hexagonal Co3Ta2V (space group P63/mmc) was studied in r2SCAN, where its shear modulus μ equals 120 GPa and its E equals 312 GPa.
KSc(CO3)2 (space group I-42d) was studied in r2SCAN, where its total magnetic moment per atom equals 0.0 μB/atom.
a (1 0 0)-oriented monoclinic NdO4Ta surface (space group P21/c) (atoms: as cut) was studied in r2SCAN (remark: 4f levels left out), where its ionisation potential from a semi-local functional equals 5.16 eV and its electron affinity (semilocal DFT) equals 1.04 eV.
Within r²SCAN+rVV10, a (1 1 0)-oriented tetragonal Al2GeSb4Zn surface (space group P-42m) is found to have a surface energy σ of 0.7 J/m^2.
monoclinic AgCsKNbS4 (space group C2/c) was studied in r2SCAN, where its total magnetic moment per atom equals 0.0 μB/atom.
a (1 0 1)-oriented tetragonal BaI4Mg surface (space group I41/a) was studied in r²SCAN+rVV10, where its surface energy σ equals 0.2 J/m^2.
Within r²SCAN+U, monoclinic AsMn8O33Sb15 (space group Pm) is found to have a total magnetic moment per atom of 0.0 μB/atom.
Within PBEsol, H_i in hexagonal Os3P2SiZr3 (space group P-62m) is found to have a binding energy of a single interstitial H atom of -0.44 eV, an effective volume of one added hydrogen atom of 2.0 Å3 and a net cell magnetic moment change ΔM for one added H atom of 0.00 μ_B.
Within r²SCAN+rVV10, KSc3Te4 (space group P-3m1) is found to have a density of 4.93 g/cm3, an E_hull (compound itself excluded from the hull) of 3 meV/atom, a cohesive energy per atom of 4.37 eV atom⁻¹ and a total DOS at the Fermi energy of 0.39 per eV per atom.
orthorhombic Ag2Cl4Sn (space group Fmm2) was studied in r²SCAN+rVV10, where its formation energy equals -0.9 eV atom⁻¹.
Within r²SCAN+rVV10, the (10-2) surface of Bi4Mg3Te9 (space group C2/m) is found to have a surface energy σ of 0.4 J/m^2.
Within r2SCAN, orthorhombic AuCa2Si3 (space group Fmmm) is found to have a formation energy of -0.7 eV atom⁻¹.
orthorhombic As4P2Pd3 (space group Pca21) was studied in r2SCAN, where its shear modulus μ equals 54 GPa and its E equals 140 GPa.
orthorhombic Cu2O4Sr (space group Fmmm) was studied in HSE06, where its calculated E_gap equals 2.5 eV.
Within r2SCAN, tetragonal Ge3Zr5 (space group I4/mcm) is found to have a density of 7.08 g/cm3, an E_hull (compound itself excluded from the hull) of 62 meV/atom, a cohesive energy per atom of 5.82 eV atom⁻¹ and a total DOS at the Fermi energy of 0.88 per eV per atom. In the lab, Ge3Zr5 (Mn5Si3 type, P63/mcm) shows a density of 7.29 g/cm³ (x-ray density).
monoclinic AuPt2Se6 (space group C2/m) was studied in r²SCAN+rVV10, where its density equals 9.46 g/cm3, its E_hull (compound itself excluded from the hull) equals 54 meV/atom, its cohesive energy per atom equals 3.82 eV atom⁻¹ and its total DOS at the Fermi energy equals 0.50 per eV per atom.